First-principles data

At the r2SCAN+D3(BJ) level, Cd1 Hf1 In2 O6 (space group P6̄m2) shows a density of states within about 0.2 eV of the Fermi level of 0.103 states/eV per atom.